Relaxed structures from a DFT study of the reaction Si-H* + Co(iPr-amd)2 → Si-Co(iPr-amd)* + HiPr-amd (ligand exchange on a hydrogen-ended surface; iPr-amd = N,N'-diisopropylacetamidinato) on Si(100)-(2×1), with one H on each dimer atom

They can include metastable forms and reference structures, such as a clean host or a free molecule. Learned potentials proposed many of the starting structures, and made any amorphous part.

A slab (C16CoH58N4Si56, net moment 1 μB), relaxed in r2SCAN+rVV10 with the first 32 atoms held:
135
Lattice="10.8715 0 0 0 10.8715 0 0 0 30" pbc="T T F"
H 0.806 0.806 6.005
H 6.239 0.804 6
H 1.912 1.912 6.005
H 7.35 1.914 6
H 3.524 3.524 6.005
H 8.957 3.522 6
H 4.63 4.63 6.005
H 10.068 4.632 6
H 0.804 6.239 6
H 6.242 6.242 6.005
H 7.348 7.348 6.005
H 1.914 7.35 6
H 3.522 8.957 6
H 8.959 8.959 6.005
H 4.632 10.068 6
H 10.066 10.066 6.005
Si 0 0 6.928
Si 5.436 0 6.928
Si 2.718 2.718 6.928
Si 8.154 2.718 6.928
Si 0 5.436 6.928
Si 5.436 5.436 6.928
Si 2.718 8.154 6.928
Si 8.154 8.154 6.928
Si 4.077 1.359 8.287
Si 9.513 1.359 8.287
Si 1.359 4.077 8.287
Si 6.795 4.077 8.287
Si 4.077 6.795 8.287
Si 9.513 6.795 8.287
Si 1.359 9.513 8.287
Si 6.795 9.513 8.287
Si 8.133 0.021 9.643
Si 5.46 2.694 9.642
Si 10.848 2.741 9.644
Si 8.177 5.412 9.644
Si 2.693 5.462 9.641
Si 0.023 8.131 9.644
Si 5.412 8.176 9.644
Si 2.74 10.848 9.644
Si 1.357 1.358 10.918
Si 4.076 4.08 10.909
Si 6.795 6.794 10.92
Si 9.515 9.513 10.921
Si 6.799 1.359 11.08
Si 9.514 4.078 11.086
Si 1.357 6.795 11.086
Si 4.074 9.51 11.084
Si 0.001 0.001 12.241
Si 2.718 2.724 12.223
Si 5.431 5.434 12.231
Si 8.157 8.15 12.235
Si 8.157 2.717 12.484
Si 0 5.438 12.49
Si 2.713 8.153 12.489
Si 5.438 10.87 12.474
Si 9.587 1.283 13.734
Si 4.004 1.438 13.703
Si 1.437 3.999 13.723
Si 6.717 4.15 13.718
Si 4.147 6.714 13.727
Si 9.442 6.876 13.736
Si 6.874 9.442 13.718
Si 1.278 9.586 13.736
Si 2.224 0.511 14.927
Si 0.517 2.207 14.942
Si 4.933 3.215 14.937
Si 3.229 4.917 14.946
Si 7.639 5.944 14.932
Si 5.945 7.646 14.923
Si 8.657 10.364 14.947
Si 10.357 8.67 14.963
H 2.65 0.158 16.309
H 0.162 2.595 16.339
H 5.309 2.829 16.333
H 2.854 5.272 16.347
H 7.969 5.566 16.337
H 5.582 8.009 16.321
H 8.28 10.728 16.34
H 10.692 8.328 16.376
H 2.627 8.536 16.454
H 10.771 6.007 16.9
H 8.923 2.138 17.314
C 2.665 8.114 17.462
H 1.842 7.406 17.551
H 3.605 7.567 17.566
H 9.645 4.938 17.743
H 6.548 10.076 17.701
H 0.505 4.614 17.808
C 10.627 5.411 17.804
H 1.868 2.127 18.102
H 3.32 9.962 18.268
C 8.701 2.002 18.374
H 7.976 1.191 18.457
H 5.72 8.725 18.478
C 2.557 9.214 18.511
N 1.253 9.834 18.454
C 1.009 0.246 18.657
N 10.555 0.43 18.702
H 3.039 0.967 18.737
C 6.16 9.709 18.653
C 2.022 1.337 18.842
H 8.238 2.917 18.751
Co 10.283 9.401 18.828
H 7.988 5.703 18.904
H 10.683 2.493 18.952
N 10.022 7.517 19.021
H 5.361 10.378 18.984
C 10.776 6.275 19.058
H 0.948 6.595 19.088
C 9.971 1.681 19.154
H 6.725 6.909 19.158
C 8.718 7.683 19.267
N 8.465 8.983 19.253
C 7.714 6.586 19.478
C 7.265 9.662 19.704
H 1.92 1.791 19.83
C 2.836 8.694 19.922
H 7.583 10.695 19.86
H 3.79 8.165 19.971
H 2.041 8.014 20.236
H 9.588 4.951 20.336
C 10.557 5.452 20.329
H 0.452 4.675 20.403
H 7.654 6.3 20.531
H 2.862 9.522 20.635
C 9.722 1.644 20.663
H 9.066 0.808 20.916
H 9.26 2.57 21.013
H 6.269 8.195 20.992
C 6.743 9.175 21.058
H 10.658 1.499 21.205
H 10.625 6.086 21.215
H 5.994 9.873 21.438
H 7.557 9.116 21.782

A slab (C16CoH58N4Si56, net moment 1 μB), relaxed in r2SCAN+rVV10 with the first 32 atoms held:
135
Lattice="10.8715 0 0 0 10.8715 0 0 0 30" pbc="T T F"
H 0.806 0.806 6.005
H 6.239 0.804 6
H 1.912 1.912 6.005
H 7.35 1.914 6
H 3.524 3.524 6.005
H 8.957 3.522 6
H 4.63 4.63 6.005
H 10.068 4.632 6
H 0.804 6.239 6
H 6.242 6.242 6.005
H 7.348 7.348 6.005
H 1.914 7.35 6
H 3.522 8.957 6
H 8.959 8.959 6.005
H 4.632 10.068 6
H 10.066 10.066 6.005
Si 0 0 6.928
Si 5.436 0 6.928
Si 2.718 2.718 6.928
Si 8.154 2.718 6.928
Si 0 5.436 6.928
Si 5.436 5.436 6.928
Si 2.718 8.154 6.928
Si 8.154 8.154 6.928
Si 4.077 1.359 8.287
Si 9.513 1.359 8.287
Si 1.359 4.077 8.287
Si 6.795 4.077 8.287
Si 4.077 6.795 8.287
Si 9.513 6.795 8.287
Si 1.359 9.513 8.287
Si 6.795 9.513 8.287
Si 8.132 0.021 9.644
Si 5.459 2.692 9.642
Si 10.849 2.741 9.642
Si 8.176 5.415 9.644
Si 2.692 5.462 9.642
Si 0.021 8.132 9.645
Si 5.412 8.177 9.643
Si 2.744 10.848 9.643
Si 1.363 1.36 10.914
Si 4.074 4.076 10.909
Si 6.794 6.797 10.92
Si 9.512 9.513 10.925
Si 6.794 1.354 11.084
Si 9.514 4.078 11.081
Si 1.358 6.798 11.085
Si 4.078 9.512 11.086
Si 0.01 0.002 12.232
Si 2.717 2.723 12.231
Si 5.431 5.43 12.224
Si 8.147 8.157 12.243
Si 8.156 2.715 12.476
Si 0.001 5.437 12.484
Si 2.717 8.157 12.487
Si 5.436 10.868 12.491
Si 9.592 1.284 13.714
Si 3.998 1.439 13.721
Si 1.433 4.002 13.728
Si 6.715 4.145 13.712
Si 4.149 6.71 13.717
Si 9.441 6.873 13.724
Si 6.871 9.442 13.748
Si 1.285 9.592 13.734
Si 2.21 0.522 14.946
Si 0.498 2.217 14.946
Si 4.931 3.221 14.944
Si 3.227 4.925 14.946
Si 7.647 5.931 14.922
Si 5.943 7.622 14.931
Si 10.361 8.666 14.942
Si 8.679 10.372 14.943
H 2.619 0.176 16.337
H 0.114 2.606 16.337
H 5.314 2.842 16.34
H 2.854 5.3 16.345
H 7.988 5.538 16.318
H 5.548 7.929 16.337
H 10.701 8.305 16.344
H 8.372 10.768 16.341
H 2.37 8.658 16.61
H 6.029 9.976 16.868
H 10.708 6.017 16.983
H 8.534 2.253 17.464
C 2.432 8.245 17.619
H 6.696 0.469 17.75
H 1.689 7.452 17.696
H 3.422 7.798 17.74
H 9.565 4.964 17.819
C 6.061 10.463 17.842
C 10.497 5.521 17.933
H 0.423 4.796 18.121
H 5.05 10.799 18.087
H 1.674 2.194 18.201
H 6.505 6.749 18.301
H 2.979 10.1 18.447
C 8.46 2.301 18.553
N 0.912 9.952 18.563
N 10.257 0.626 18.731
N 7.942 9.078 18.685
C 2.223 9.336 18.663
Co 9.869 9.59 18.661
C 0.7 0.372 18.755
H 8.18 3.317 18.84
H 7.831 5.714 18.819
N 9.627 7.71 18.783
C 8.295 7.808 18.826
H 7.659 1.638 18.876
H 10.505 2.679 18.947
H 5.921 8.628 18.893
C 6.573 9.511 18.919
H 2.755 1.018 18.952
C 1.748 1.426 18.975
C 7.337 6.663 19.001
C 10.437 6.539 19.074
C 9.769 1.91 19.213
H 0.574 6.939 19.175
H 1.603 1.92 19.938
H 6.923 6.65 20.013
C 2.482 8.834 20.085
H 3.466 8.364 20.161
C 6.438 10.131 20.31
H 7.054 0.156 20.387
H 9.17 5.345 20.412
C 10.122 5.877 20.418
H 1.725 8.107 20.385
H 5.4 10.407 20.515
C 9.62 1.896 20.736
H 0.029 5.151 20.665
H 2.439 9.664 20.794
H 8.923 1.108 21.03
H 9.243 2.852 21.107
H 6.77 9.43 21.079
H 10.573 1.689 21.227
H 10.088 6.627 21.211

A slab (C16CoH58N4Si56, net moment 1 μB), relaxed in r2SCAN+rVV10 with the first 32 atoms held:
135
Lattice="10.8715 0 0 0 10.8715 0 0 0 30" pbc="T T F"
H 0.806 0.806 6.005
H 6.239 0.804 6
H 1.912 1.912 6.005
H 7.35 1.914 6
H 3.524 3.524 6.005
H 8.957 3.522 6
H 4.63 4.63 6.005
H 10.068 4.632 6
H 0.804 6.239 6
H 6.242 6.242 6.005
H 7.348 7.348 6.005
H 1.914 7.35 6
H 3.522 8.957 6
H 8.959 8.959 6.005
H 4.632 10.068 6
H 10.066 10.066 6.005
Si 0 0 6.928
Si 5.436 0 6.928
Si 2.718 2.718 6.928
Si 8.154 2.718 6.928
Si 0 5.436 6.928
Si 5.436 5.436 6.928
Si 2.718 8.154 6.928
Si 8.154 8.154 6.928
Si 4.077 1.359 8.287
Si 9.513 1.359 8.287
Si 1.359 4.077 8.287
Si 6.795 4.077 8.287
Si 4.077 6.795 8.287
Si 9.513 6.795 8.287
Si 1.359 9.513 8.287
Si 6.795 9.513 8.287
Si 8.132 0.022 9.643
Si 5.46 2.694 9.642
Si 10.848 2.74 9.645
Si 8.178 5.411 9.643
Si 2.692 5.462 9.64
Si 0.023 8.132 9.644
Si 5.412 8.177 9.645
Si 2.74 10.85 9.645
Si 1.356 1.357 10.922
Si 4.073 4.078 10.909
Si 6.798 6.794 10.915
Si 9.515 9.515 10.92
Si 6.795 1.356 11.082
Si 9.511 4.075 11.086
Si 1.359 6.798 11.084
Si 4.076 9.516 11.085
Si 10.87 0 12.245
Si 2.717 2.723 12.228
Si 5.432 5.434 12.222
Si 8.157 8.154 12.231
Si 5.437 0 12.487
Si 8.154 2.708 12.485
Si 0.001 5.438 12.481
Si 2.716 8.16 12.487
Si 9.583 1.277 13.741
Si 3.996 1.439 13.719
Si 1.431 4.001 13.721
Si 6.709 4.144 13.71
Si 4.157 6.723 13.715
Si 9.443 6.875 13.723
Si 6.878 9.436 13.724
Si 1.284 9.592 13.741
Si 2.209 0.523 14.947
Si 0.503 2.216 14.949
Si 4.919 3.23 14.942
Si 3.222 4.941 14.928
Si 7.646 5.929 14.911
Si 5.951 7.641 14.936
Si 10.367 8.658 14.962
Si 8.659 10.355 14.965
H 2.612 0.168 16.336
H 0.138 2.606 16.337
H 5.283 2.85 16.343
H 2.849 5.347 16.314
H 8.021 5.513 16.288
H 5.582 8.012 16.336
H 8.256 10.728 16.35
H 10.753 8.267 16.351
H 8.037 2.256 16.71
H 2.641 8.661 16.824
H 8.633 7.428 17.449
H 2.326 3.093 17.46
C 8.2 2.812 17.636
H 7.586 3.714 17.609
H 9.25 3.111 17.666
C 2.935 8.411 17.846
H 3.208 7.353 17.869
H 3.829 8.988 18.088
H 6.109 10.469 18.343
H 3.848 0.849 18.401
C 2.275 3.369 18.515
C 8.28 7.241 18.464
H 7.203 7.417 18.48
H 0.958 8.035 18.464
H 2.142 4.452 18.573
H 8.449 6.185 18.694
N 0.946 1.269 18.841
H 6.788 1.708 18.785
H 0.192 3.145 18.82
C 1.779 8.669 18.814
N 1.245 10.015 18.757
Co 10.415 10.855 18.795
N 8.633 0.751 18.889
C 7.852 1.969 18.856
C 1.86 0.297 18.968
H 3.235 3.132 18.976
N 9.098 9.52 19.022
C 8.111 10.422 19.072
C 1.101 2.666 19.2
C 6.646 10.15 19.241
C 3.313 0.487 19.285
H 10.084 7.796 19.408
C 9.043 8.132 19.441
H 6.446 9.094 19.393
H 3.768 10.426 19.601
H 3.447 1.225 20.075
C 8.054 2.775 20.139
H 7.444 3.682 20.128
H 6.236 10.711 20.084
H 9.103 3.067 20.234
C 2.103 8.221 20.242
H 2.337 7.154 20.265
C 1.119 2.882 20.714
H 2.96 8.76 20.652
C 8.58 7.952 20.888
H 1.248 8.405 20.895
H 7.788 2.186 21.018
H 1.07 3.948 20.954
H 7.528 8.213 21.018
H 0.269 2.381 21.179
H 2.031 2.481 21.163
H 8.704 6.912 21.198
H 9.171 8.584 21.554

A slab (C16CoH58N4Si56, net moment 3 μB), relaxed in r2SCAN+rVV10 with the first 32 atoms held:
135
Lattice="10.8715 0 0 0 10.8715 0 0 0 30" pbc="T T F"
H 0.806 0.806 6.006
H 6.239 0.804 6
H 1.912 1.912 6.006
H 7.35 1.914 6
H 3.524 3.524 6.006
H 8.957 3.522 6
H 4.63 4.63 6.006
H 10.068 4.632 6
H 0.804 6.239 6
H 6.242 6.242 6.006
H 7.348 7.348 6.006
H 1.914 7.35 6
H 3.522 8.957 6
H 8.959 8.959 6.006
H 4.632 10.068 6
H 10.066 10.066 6.006
Si 0 0 6.928
Si 5.436 0 6.928
Si 2.718 2.718 6.928
Si 8.154 2.718 6.928
Si 0 5.436 6.928
Si 5.436 5.436 6.928
Si 2.718 8.154 6.928
Si 8.154 8.154 6.928
Si 4.077 1.359 8.287
Si 9.513 1.359 8.287
Si 1.359 4.077 8.287
Si 6.795 4.077 8.287
Si 4.077 6.795 8.287
Si 9.513 6.795 8.287
Si 1.359 9.513 8.287
Si 6.795 9.513 8.287
Si 8.131 0.027 9.644
Si 5.463 2.693 9.642
Si 10.847 2.74 9.646
Si 8.177 5.41 9.645
Si 2.696 5.458 9.642
Si 0.021 8.134 9.642
Si 5.413 8.177 9.644
Si 2.739 10.85 9.645
Si 1.355 1.358 10.924
Si 4.08 4.073 10.911
Si 6.794 6.792 10.917
Si 9.515 9.521 10.918
Si 6.801 1.364 11.089
Si 9.507 4.068 11.089
Si 1.355 6.794 11.076
Si 4.08 9.517 11.083
Si 10.865 0.006 12.25
Si 2.723 2.717 12.228
Si 5.438 5.425 12.23
Si 8.152 8.161 12.223
Si 5.442 0.008 12.484
Si 8.156 2.713 12.511
Si 10.869 5.431 12.475
Si 2.713 8.156 12.47
Si 4.006 1.44 13.725
Si 1.435 3.999 13.713
Si 6.712 4.152 13.746
Si 4.142 6.715 13.698
Si 9.436 6.872 13.703
Si 6.877 9.445 13.721
Si 1.289 9.587 13.723
Si 9.59 1.277 13.769
Si 2.226 0.5 14.942
Si 0.537 2.207 14.95
Si 3.21 4.942 14.933
Si 7.634 5.974 14.921
Si 5.923 7.654 14.905
Si 10.376 8.641 14.933
Si 4.906 3.238 14.957
Si 8.667 10.338 14.973
H 2.603 0.131 16.338
H 8.639 3.296 16.255
H 2.828 5.33 16.325
H 8.009 5.669 16.331
H 5.526 7.999 16.298
H 10.766 8.227 16.315
H 0.231 2.607 16.352
H 5.232 2.869 16.365
H 8.279 10.652 16.38
H 7.352 2.181 16.772
C 8.244 2.721 17.096
H 5.428 10.545 17.232
H 8.992 1.98 17.389
H 8.621 8.165 17.831
H 4.086 9.532 17.798
H 9.579 5.002 17.937
H -0.001 10.091 17.917
H 7.168 4.352 17.968
C 4.961 10.102 18.116
H 6.305 8.437 18.178
C 7.927 3.618 18.282
H 0.087 0.913 18.421
C 9.179 4.371 18.736
C 0.34 10.76 18.712
H 4.629 0.046 18.765
H 1.428 10.682 18.784
C 8.758 8.241 18.913
C 5.952 9.22 18.865
H 9.95 3.652 19.028
H 9.804 8.045 19.138
N 7.413 2.779 19.335
N 7.065 10.03 19.299
H 8.149 7.456 19.366
C 8.317 9.593 19.394
H 8.966 5.004 19.6
H 6.32 5.189 19.68
H 4.443 7.908 19.73
N 9.099 10.513 19.948
C 10.54 10.422 20.045
Co 7.553 0.931 20.062
C 5.277 8.535 20.056
H 10.837 9.402 20.332
C 6.709 3.19 20.385
C 6.164 4.577 20.567
H 5.987 7.91 20.602
H 4.895 9.29 20.748
H 5.096 4.549 20.787
H 10.713 1.524 20.888
C 0.14 0.501 21.137
H 1.226 0.474 21.241
H 3.852 2.484 21.197
N 6.553 2.202 21.26
H 6.654 5.065 21.414
H 4.265 0.819 21.613
C 4.244 1.845 21.991
H 10.559 0.244 22.096
C 5.66 2.265 22.395
H 3.558 1.888 22.839
H 5.619 3.292 22.787
H 6.27 0.332 23.114
C 6.197 1.355 23.491
H 7.194 1.671 23.801
H 5.54 1.357 24.363

A slab (C8CoH40N2Si56, net moment 1 μB), relaxed in r2SCAN+rVV10 with the first 32 atoms held:
107
Lattice="10.8715 0 0 0 10.8715 0 0 0 30" pbc="T T F"
H 0.806 0.806 6.005
H 6.239 0.804 6
H 1.912 1.912 6.005
H 7.35 1.914 6
H 3.524 3.524 6.005
H 8.957 3.522 6
H 4.63 4.63 6.005
H 10.068 4.632 6
H 0.804 6.239 6
H 6.242 6.242 6.005
H 7.348 7.348 6.005
H 1.914 7.35 6
H 3.522 8.957 6
H 8.959 8.959 6.005
H 4.632 10.068 6
H 10.066 10.066 6.005
Si 0 0 6.928
Si 5.436 0 6.928
Si 2.718 2.718 6.928
Si 8.154 2.718 6.928
Si 0 5.436 6.928
Si 5.436 5.436 6.928
Si 2.718 8.154 6.928
Si 8.154 8.154 6.928
Si 4.077 1.359 8.287
Si 9.513 1.359 8.287
Si 1.359 4.077 8.287
Si 6.795 4.077 8.287
Si 4.077 6.795 8.287
Si 9.513 6.795 8.287
Si 1.359 9.513 8.287
Si 6.795 9.513 8.287
Si 5.46 2.694 9.646
Si 10.848 2.742 9.636
Si 8.177 5.41 9.639
Si 2.694 5.46 9.646
Si 5.412 8.177 9.638
Si 2.743 10.849 9.637
Si 8.134 0.02 9.652
Si 0.017 8.136 9.65
Si 1.363 1.364 10.902
Si 4.077 4.077 10.921
Si 6.793 6.792 10.906
Si 9.512 9.514 10.943
Si 6.795 1.359 11.091
Si 9.51 4.071 11.077
Si 1.356 6.797 11.086
Si 4.078 9.515 11.075
Si 0.01 0.022 12.237
Si 2.716 2.715 12.231
Si 5.438 5.439 12.229
Si 8.138 8.144 12.243
Si 8.158 2.719 12.491
Si 10.869 5.423 12.477
Si 2.727 8.157 12.479
Si 5.429 10.868 12.486
Si 9.59 1.287 13.741
Si 3.998 1.437 13.729
Si 1.433 3.998 13.722
Si 6.717 4.157 13.725
Si 4.158 6.723 13.722
Si 9.419 6.833 13.722
Si 6.86 9.438 13.732
Si 1.316 9.614 13.717
Si 10.3 8.726 14.769
Si 4.921 3.237 14.935
Si 3.219 4.937 14.932
Si 8.659 10.356 14.919
Si 2.213 0.523 14.965
Si 0.505 2.222 14.959
Si 7.63 5.94 14.963
Si 5.935 7.65 14.957
H 5.288 2.877 16.337
H 2.842 5.313 16.331
H 10.607 8.495 16.325
H 2.596 0.138 16.358
H 0.141 2.612 16.356
H 8.004 5.551 16.357
H 5.545 8.011 16.354
H 6.211 0.008 16.707
H 8.139 1.712 16.779
Co 9.349 9.376 16.888
H 0.032 6.463 17.508
C 6.089 0.143 17.786
H 5.36 0.938 17.948
C 7.983 1.803 17.858
H 7.283 2.623 18.03
H 5.695 10.083 18.197
N 8.379 10.288 18.231
H 8.942 2.053 18.316
C 7.432 0.497 18.418
H 1.324 8.515 18.401
H 9.566 5.81 18.457
C 10.543 6.289 18.525
N 9.506 8.476 18.61
H 0.367 5.607 19.017
C 8.838 9.478 19.179
C 10.449 7.606 19.284
C 0.945 8.277 19.399
H 7.28 0.627 19.498
H 1.666 7.622 19.892
H 0.879 9.21 19.964
H 10.08 7.385 20.296
C 8.626 9.685 20.648
H 7.567 9.587 20.895
H 8.94 10.688 20.941
H 9.184 8.96 21.234

A slab (C8CoH40N2Si56, net moment 1 μB), relaxed in r2SCAN+rVV10 with the first 32 atoms held:
107
Lattice="10.8715 0 0 0 10.8715 0 0 0 30" pbc="T T F"
H 0.806 0.806 6.005
H 6.239 0.804 6
H 1.912 1.912 6.005
H 7.35 1.914 6
H 3.524 3.524 6.005
H 8.957 3.522 6
H 4.63 4.63 6.005
H 10.068 4.632 6
H 0.804 6.239 6
H 6.242 6.242 6.005
H 7.348 7.348 6.005
H 1.914 7.35 6
H 3.522 8.957 6
H 8.959 8.959 6.005
H 4.632 10.068 6
H 10.066 10.066 6.005
Si 0 0 6.928
Si 5.436 0 6.928
Si 2.718 2.718 6.928
Si 8.154 2.718 6.928
Si 0 5.436 6.928
Si 5.436 5.436 6.928
Si 2.718 8.154 6.928
Si 8.154 8.154 6.928
Si 4.077 1.359 8.287
Si 9.513 1.359 8.287
Si 1.359 4.077 8.287
Si 6.795 4.077 8.287
Si 4.077 6.795 8.287
Si 9.513 6.795 8.287
Si 1.359 9.513 8.287
Si 6.795 9.513 8.287
Si 5.46 2.694 9.646
Si 10.848 2.743 9.636
Si 8.177 5.41 9.639
Si 2.694 5.459 9.646
Si 0.017 8.136 9.65
Si 5.412 8.177 9.638
Si 2.743 10.848 9.637
Si 8.134 0.02 9.652
Si 1.363 1.364 10.902
Si 4.077 4.077 10.921
Si 6.793 6.792 10.907
Si 9.512 9.514 10.943
Si 6.795 1.358 11.091
Si 9.51 4.071 11.077
Si 1.356 6.797 11.086
Si 4.079 9.514 11.076
Si 0.01 0.022 12.236
Si 2.716 2.715 12.23
Si 5.438 5.439 12.229
Si 8.138 8.144 12.243
Si 8.158 2.719 12.491
Si 10.869 5.424 12.477
Si 2.727 8.157 12.479
Si 5.43 10.868 12.487
Si 9.59 1.287 13.739
Si 3.997 1.436 13.729
Si 1.433 3.997 13.722
Si 6.717 4.156 13.725
Si 4.157 6.722 13.722
Si 9.418 6.833 13.722
Si 6.861 9.438 13.734
Si 1.315 9.614 13.717
Si 10.299 8.726 14.769
Si 4.92 3.236 14.935
Si 3.218 4.937 14.933
Si 8.66 10.359 14.922
Si 2.212 0.523 14.965
Si 0.504 2.222 14.957
Si 7.63 5.939 14.963
Si 5.936 7.65 14.957
H 5.287 2.875 16.337
H 2.841 5.312 16.331
H 10.603 8.492 16.324
H 2.594 0.138 16.358
H 0.141 2.612 16.354
H 8.005 5.55 16.357
H 5.545 8.009 16.355
H 6.247 10.843 16.715
H 8.149 1.712 16.762
Co 9.368 9.399 16.896
H 10.786 6.381 17.544
C 6.12 0.127 17.791
C 7.987 1.82 17.839
H 5.378 0.914 17.935
H 7.272 2.631 17.993
H 5.741 10.071 18.222
H 8.939 2.096 18.296
H 1.348 8.386 18.279
N 8.42 10.32 18.259
C 7.455 0.518 18.422
H 9.487 5.815 18.596
C 10.48 6.265 18.587
N 9.534 8.496 18.605
H 0.31 5.584 19.071
C 8.878 9.496 19.193
C 10.47 7.62 19.283
C 0.997 8.237 19.303
H 7.291 0.669 19.496
H 1.708 7.585 19.817
H 0.994 9.209 19.8
H 10.135 7.473 20.32
C 8.722 9.649 20.675
H 8.206 10.567 20.94
H 8.163 8.803 21.08
H 9.701 9.651 21.158

A slab (C8CoH40N2Si56, net moment 1 μB), relaxed in r2SCAN+rVV10 with the first 32 atoms held:
107
Lattice="10.8715 0 0 0 10.8715 0 0 0 30" pbc="T T F"
H 0.806 0.806 6.005
H 6.239 0.804 6
H 1.912 1.912 6.005
H 7.35 1.914 6
H 3.524 3.524 6.005
H 8.957 3.522 6
H 4.63 4.63 6.005
H 10.068 4.632 6
H 0.804 6.239 6
H 6.242 6.242 6.005
H 7.348 7.348 6.005
H 1.914 7.35 6
H 3.522 8.957 6
H 8.959 8.959 6.005
H 4.632 10.068 6
H 10.066 10.066 6.005
Si 0 0 6.928
Si 5.436 0 6.928
Si 2.718 2.718 6.928
Si 8.154 2.718 6.928
Si 0 5.436 6.928
Si 5.436 5.436 6.928
Si 2.718 8.154 6.928
Si 8.154 8.154 6.928
Si 4.077 1.359 8.287
Si 9.513 1.359 8.287
Si 1.359 4.077 8.287
Si 6.795 4.077 8.287
Si 4.077 6.795 8.287
Si 9.513 6.795 8.287
Si 1.359 9.513 8.287
Si 6.795 9.513 8.287
Si 5.459 2.696 9.646
Si 10.849 2.741 9.637
Si 8.178 5.409 9.637
Si 2.693 5.461 9.647
Si 5.412 8.175 9.639
Si 2.742 10.848 9.635
Si 8.135 0.019 9.652
Si 0.017 8.137 9.651
Si 1.364 1.361 10.903
Si 4.077 4.079 10.92
Si 6.794 6.789 10.905
Si 9.513 9.515 10.947
Si 6.796 1.36 11.088
Si 9.512 4.073 11.076
Si 1.355 6.798 11.09
Si 4.071 9.511 11.073
Si 0.014 0.019 12.244
Si 2.714 2.717 12.228
Si 5.437 5.439 12.231
Si 8.139 8.141 12.241
Si 8.158 2.724 12.489
Si 10.868 5.425 12.481
Si 2.723 8.157 12.488
Si 5.421 10.869 12.472
Si 9.599 1.302 13.737
Si 3.997 1.437 13.719
Si 1.437 3.999 13.725
Si 6.719 4.159 13.726
Si 4.16 6.723 13.728
Si 9.419 6.835 13.727
Si 6.845 9.438 13.712
Si 1.31 9.609 13.737
Si 10.282 8.731 14.787
Si 4.926 3.227 14.933
Si 3.226 4.933 14.936
Si 8.645 10.367 14.869
Si 2.22 0.525 14.966
Si 0.512 2.224 14.964
Si 7.628 5.945 14.966
Si 5.937 7.659 14.96
H 5.295 2.846 16.332
H 2.848 5.303 16.335
H 2.629 0.152 16.357
H 0.141 2.611 16.361
H 8.001 5.551 16.358
H 5.548 8.029 16.355
H 10.559 8.548 16.377
H 6.713 0.415 16.85
Co 9.167 9.27 16.821
H 10.686 6.364 17.728
C 6.919 0.271 17.916
H 8.459 1.786 17.879
N 7.858 10.029 17.948
H 5.196 9.867 18.207
H 4.856 0.727 18.314
H 6.849 2.402 18.284
C 7.54 1.569 18.428
N 9.078 8.333 18.522
H 9.326 5.668 18.612
H 0.919 8.509 18.607
C 5.578 10.821 18.574
C 10.254 6.229 18.724
C 8.289 9.312 18.979
H 0.081 5.642 19.322
C 9.993 7.585 19.364
H 7.784 1.508 19.491
C 0.427 8.354 19.571
H 5.637 10.777 19.662
H 0.247 9.336 20.015
H 1.109 7.8 20.22
H 9.523 7.419 20.343
C 7.99 9.544 20.43
H 7.48 10.487 20.588
H 7.36 8.737 20.814
H 8.913 9.543 21.011

A slab (C8CoH40N2Si56, net moment 3 μB), relaxed in r2SCAN+rVV10 with the first 32 atoms held:
107
Lattice="10.8715 0 0 0 10.8715 0 0 0 30" pbc="T T F"
H 0.806 0.806 6.006
H 6.239 0.804 6
H 1.912 1.912 6.006
H 7.35 1.914 6
H 3.524 3.524 6.006
H 8.957 3.522 6
H 4.63 4.63 6.006
H 10.068 4.632 6
H 0.804 6.239 6
H 6.242 6.242 6.006
H 7.348 7.348 6.006
H 1.914 7.35 6
H 3.522 8.957 6
H 8.959 8.959 6.006
H 4.632 10.068 6
H 10.066 10.066 6.006
Si 0 0 6.928
Si 5.436 0 6.928
Si 2.718 2.718 6.928
Si 8.154 2.718 6.928
Si 0 5.436 6.928
Si 5.436 5.436 6.928
Si 2.718 8.154 6.928
Si 8.154 8.154 6.928
Si 4.077 1.359 8.287
Si 9.513 1.359 8.287
Si 1.359 4.077 8.287
Si 6.795 4.077 8.287
Si 4.077 6.795 8.287
Si 9.513 6.795 8.287
Si 1.359 9.513 8.287
Si 6.795 9.513 8.287
Si 8.129 0.024 9.643
Si 5.46 2.694 9.644
Si 10.85 2.74 9.643
Si 8.178 5.411 9.645
Si 2.694 5.46 9.643
Si 0.022 8.132 9.643
Si 5.412 8.178 9.642
Si 2.744 10.848 9.646
Si 1.36 1.358 10.919
Si 4.077 4.078 10.916
Si 6.795 6.798 10.914
Si 9.51 9.513 10.916
Si 6.795 1.359 11.086
Si 9.514 4.072 11.085
Si 1.359 6.796 11.083
Si 4.082 9.514 11.088
Si 10.866 0.001 12.229
Si 2.719 2.72 12.233
Si 5.435 5.441 12.228
Si 8.147 8.159 12.232
Si 8.16 2.708 12.49
Si 10.87 5.437 12.482
Si 2.716 8.156 12.483
Si 5.447 10.867 12.493
Si 9.573 1.251 13.736
Si 4.003 1.433 13.723
Si 1.433 4.002 13.725
Si 6.724 4.158 13.713
Si 4.156 6.725 13.724
Si 9.432 6.875 13.715
Si 6.901 9.453 13.743
Si 1.27 9.586 13.717
Si 2.202 0.508 14.924
Si 0.495 2.208 14.93
Si 4.931 3.236 14.925
Si 3.225 4.934 14.938
Si 7.644 5.948 14.937
Si 5.947 7.659 14.938
Si 10.341 8.671 14.932
Si 8.637 10.384 15.06
H 2.577 0.119 16.312
H 0.124 2.582 16.332
H 5.329 2.879 16.321
H 2.856 5.303 16.34
H 8.023 5.566 16.333
H 5.571 8.021 16.34
H 10.768 8.225 16.294
Co 8.133 0.324 17.203
H 4.847 0.821 17.266
H 0.409 10.244 17.477
H 4.67 10.118 18.046
C 4.63 0.324 18.215
H 0.688 0.862 18.384
H 3.616 0.597 18.511
C 0.601 10.649 18.473
H 10.075 8.272 18.626
H 5.7 2.825 18.661
N 6.972 0.438 18.787
H 1.552 10.245 18.823
N 9.097 10.773 18.873
C 5.641 0.754 19.266
C 10.342 10.262 19.411
C 7.98 0.075 19.576
C 5.516 2.247 19.569
C 10.271 8.746 19.59
H 4.513 2.486 19.931
H 0.341 8.355 19.982
H 5.442 0.191 20.189
H 6.241 2.562 20.322
H 9.469 8.464 20.275
H 10.536 10.724 20.391
C 7.852 10.749 21.056
H 7.282 9.839 21.255
H 7.31 0.706 21.51
H 8.824 10.654 21.533
